Simulation summary

formula; space group; system; theory; result
TaWN2; P3m1; (11-20) surface, 6.1 Å film; PBE; "average nearest-neighbor distance ⟨dNN⟩ 1.978 Å; film thickness (nucleus to nucleus) 5.007 Å; shortest interatomic distance d_min 1.941 Å"
Sr₂HfZrO₆; I4/m, no. 87; (100) surface plane, 8.6 Å film; PBEsol; "average nearest-neighbor distance ⟨dNN⟩ 2.107 Å; film thickness (nucleus to nucleus) 7.654 Å; shortest interatomic distance d_min 1.924 Å"
GeSiO₄; P4̄2₁m, no. 113; (100) surface plane, 8.6 Å film; PBEsol; "average nearest-neighbor distance ⟨dNN⟩ 1.769 Å; film thickness (nucleus to nucleus) 8.381 Å; shortest interatomic distance d_min 1.704 Å"
TiSiO₄; Cmmm, no. 65; (100) surface plane, 15.7 Å film; PBE; "average nearest-neighbor distance ⟨dNN⟩ 1.805 Å; film thickness (nucleus to nucleus) 15.17 Å; shortest interatomic distance d_min 1.689 Å"
W₃Mo₄; C2/m, no. 12; (001) surface plane, 15.7 Å film; PBE; "average nearest-neighbor distance ⟨dNN⟩ 2.665 Å; film thickness (nucleus to nucleus) 14.56 Å; shortest interatomic distance d_min 2.569 Å"
Li3Ga2AlO6; C2/m; (100) surface, 4.3 Å film; LDA; "average nearest-neighbor distance ⟨dNN⟩ 1.825 Å; film thickness (nucleus to nucleus) 3.155 Å; shortest interatomic distance d_min 1.723 Å"
Ba₂P; R3̄m, no. 166; (101̄1) surface plane, 7.8 Å film; PBEsol; "average nearest-neighbor distance ⟨dNN⟩ 3.039 Å; film thickness (nucleus to nucleus) 5.175 Å; shortest interatomic distance d_min 3.014 Å"
NbW₂; Fmmm, no. 69; (010) surface plane, 9.1 Å film; PBE; "average nearest-neighbor distance ⟨dNN⟩ 2.733 Å; film thickness (nucleus to nucleus) 6.899 Å; shortest interatomic distance d_min 2.700 Å"
AlB2-type LuB₂; P6/mmm, no. 191; (112̄0) surface plane, 9.6 Å film; r²SCAN; "average nearest-neighbor distance ⟨dNN⟩ 2.040 Å; film thickness (nucleus to nucleus) 8.424 Å; shortest interatomic distance d_min 1.651 Å"
Ga₅AlN₆; P31m, no. 157; (101̄0) surface plane, 9.5 Å film; r²SCAN; "average nearest-neighbor distance ⟨dNN⟩ 1.885 Å; film thickness (nucleus to nucleus) 8.005 Å; shortest interatomic distance d_min 1.835 Å"
InGaSbAs; P3m1, no. 156; (112̄0) surface plane, 4.2 Å film; LDA; "average nearest-neighbor distance ⟨dNN⟩ 2.485 Å; film thickness (nucleus to nucleus) 3.130 Å; shortest interatomic distance d_min 2.381 Å"
ScGaN2; R-3m; (11-20) surface, 7.7 Å film; LDA; "average nearest-neighbor distance ⟨dNN⟩ 2.048 Å; film thickness (nucleus to nucleus) 6.149 Å; shortest interatomic distance d_min 2.026 Å"
MoReS₄; C2/m, no. 12; two-dimensional crystal, 2 layers; PBE+D3(BJ); "average nearest-neighbor distance ⟨dNN⟩ 2.387 Å; out-of-plane distance between the outermost atoms 9.321 Å; average spacing between adjacent layers 6.035 Å"
AgZn₂; P6₃/mmc, no. 194; (101̄0) surface plane, 13.1 Å film; r²SCAN; "average nearest-neighbor distance ⟨dNN⟩ 2.588 Å; film thickness (nucleus to nucleus) 12.06 Å; shortest interatomic distance d_min 2.400 Å"
YAlO₃; R3̄c, no. 167; (112̄0) surface plane, 7.9 Å film; PBEsol; "average nearest-neighbor distance ⟨dNN⟩ 1.930 Å; film thickness (nucleus to nucleus) 7.139 Å; shortest interatomic distance d_min 1.824 Å"
HgZn₂SeTe₂; P3m1, no. 156; (112̄0) surface plane, 8.6 Å film; PBEsol; "average nearest-neighbor distance ⟨dNN⟩ 2.547 Å; film thickness (nucleus to nucleus) 7.607 Å; shortest interatomic distance d_min 2.408 Å"
InAlS₃; P6₃/mmc, no. 194; (101̄0) surface plane, 10.2 Å film; LDA; "average nearest-neighbor distance ⟨dNN⟩ 2.376 Å; film thickness (nucleus to nucleus) 9.261 Å; shortest interatomic distance d_min 2.222 Å"
paratellurite (TeO₂); -; (001) surface plane, 9.3 Å film; PBEsol; "average nearest-neighbor distance ⟨dNN⟩ 1.881 Å; film thickness (nucleus to nucleus) 7.381 Å; shortest interatomic distance d_min 1.841 Å"
W₃Re; R3̄m, no. 166; (0001) surface plane, 4.5 Å film; PBEsol; "average nearest-neighbor distance ⟨dNN⟩ 2.494 Å; film thickness (nucleus to nucleus) 3.131 Å; shortest interatomic distance d_min 2.406 Å"
BiSbTe3; P21/m; sheet, 1 layer; PBE+D3(BJ); "average nearest-neighbor distance ⟨dNN⟩ 3.025 Å; out-of-plane distance between the outermost atoms 7.507 Å; lattice constant a 4.291 Å; length of lattice vector b 7.445 Å"
Al₃NPAs; P3m1, no. 156; (112̄0) surface plane, 3.7 Å film; r²SCAN; "average nearest-neighbor distance ⟨dNN⟩ 2.084 Å; film thickness (nucleus to nucleus) 2.473 Å; shortest interatomic distance d_min 1.804 Å"
tetragonal WSi2; I4/mmm; (001) surface, 7.8 Å film; PBEsol; "average nearest-neighbor distance ⟨dNN⟩ 2.551 Å; film thickness (nucleus to nucleus) 6.367 Å; shortest interatomic distance d_min 2.550 Å"
CoNi2Al2; Imm2; (010) surface, 7.0 Å film; PBE; "average nearest-neighbor distance ⟨dNN⟩ 2.418 Å; film thickness (nucleus to nucleus) 5.486 Å; shortest interatomic distance d_min 2.364 Å"
GaNO₄; I4̄, no. 82; (100) surface plane, 4.5 Å film; PBEsol; "average nearest-neighbor distance ⟨dNN⟩ 1.422 Å; film thickness (nucleus to nucleus) 6.564 Å; shortest interatomic distance d_min 1.207 Å"
LaY; P6̄m2, no. 187; (112̄0) surface plane, 5.4 Å film; PBEsol; "average nearest-neighbor distance ⟨dNN⟩ 3.414 Å; film thickness (nucleus to nucleus) 3.661 Å; shortest interatomic distance d_min 3.403 Å"
L12 PtCu₃; -; (111) surface plane, 4.3 Å film; PBE; "average nearest-neighbor distance ⟨dNN⟩ 2.574 Å; film thickness (nucleus to nucleus) 2.179 Å; shortest interatomic distance d_min 2.568 Å"
TaS₂; R3̄m, no. 166; two-dimensional crystal, 1 layer; PBE+D3(BJ); "average nearest-neighbor distance ⟨dNN⟩ 2.471 Å; out-of-plane distance between the outermost atoms 3.085 Å; lattice constant a 3.343 Å"
WMo6; R-3; (11-20) surface, 11.7 Å film; PBEsol; "average nearest-neighbor distance ⟨dNN⟩ 2.610 Å; film thickness (nucleus to nucleus) 10.52 Å; shortest interatomic distance d_min 2.543 Å"
Te; P3₁21, no. 152; (0001) surface plane, 10.0 Å film; r²SCAN; "average nearest-neighbor distance ⟨dNN⟩ 2.761 Å; film thickness (nucleus to nucleus) 7.032 Å; shortest interatomic distance d_min 2.669 Å"
SiO2; Cc; (010) surface, 8.8 Å film; PBE; "average nearest-neighbor distance ⟨dNN⟩ 1.581 Å; film thickness (nucleus to nucleus) 7.623 Å; shortest interatomic distance d_min 1.535 Å"
GeSc₂Se₂Te₂; Imm2, no. 44; (100) surface plane, 5.6 Å film; PBEsol; "average nearest-neighbor distance ⟨dNN⟩ 2.608 Å; film thickness (nucleus to nucleus) 3.953 Å; shortest interatomic distance d_min 2.509 Å"
PdNiTe₄; C2/m, no. 12; (010) surface plane, 6.0 Å film; PBE; "average nearest-neighbor distance ⟨dNN⟩ 2.551 Å; film thickness (nucleus to nucleus) 4.064 Å; shortest interatomic distance d_min 2.479 Å"